Calculated properties

PBEsol gives hexagonal Na₂Pt [P6/mmm] a 300 K nanowire resistivity for a square cross section 8 nm on a side of 8.7 μΩ cm. PBEsol predicts that BaAuSi [P-6m2] has a 300 K nanowire resistivity for a square cross section 8 nm on a side of 40.8 μΩ cm. PBEsol predicts that tetragonal LiLaSb₂ [I4/mmm] has a 300 K nanowire resistivity for a square cross section 8 nm on a side of 51.6 μΩ cm. PBEsol gives Zr6RuSb2 [P-62m] a 300 K nanowire resistivity for a square cross section 8 nm on a side of 62.2 μΩ cm. PBEsol predicts that tetragonal Sc₂InH₂ [I4/mmm] has a 300 K nanowire resistivity for a square cross section 8 nm on a side of 25.5 μΩ cm. PBEsol predicts that rock-salt TiC [Fm3̄m] has a 300 K nanowire resistivity for a square cross section 8 nm on a side of 35.2 μΩ cm. PBEsol gives cubic Mg₂IrPt [Fm3̄m] a 300 K nanowire resistivity for a square cross section 8 nm on a side of 12.5 μΩ cm. PBEsol gives tetragonal ordered PdCd₀.₅Zn₀.₅ [I4/mmm] a 300 K nanowire resistivity for a square cross section 8 nm on a side of 12.2 μΩ cm. PBEsol predicts that tetragonal CaPtGe [I4₁md] has a 300 K nanowire resistivity for a square cross section 8 nm on a side of 102.2 μΩ cm. PBEsol predicts that cubic Sc₂RuPd [Fm3̄m] has a 300 K nanowire resistivity for a square cross section 8 nm on a side of 21.9 μΩ cm. PBEsol predicts that tetragonal NiPtZn₂ [P4/mmm] has a 300 K nanowire resistivity for a square cross section 8 nm on a side of 13.9 μΩ cm. PBEsol gives tetragonal SrIrSi₃ [I4mm] a 300 K nanowire resistivity for a square cross section 8 nm on a side of 35.7 μΩ cm.